Simulation summary

Task: estimate the PBEsol at r2SCAN's lattice result for the Al-C pair (AlSi–CN) in Si₂N₂O (Cmc2₁) (charge 0, C1 symmetry).
Answer: average distance between the defect C atom and 2 neighboring Si atoms 1.812 angstrom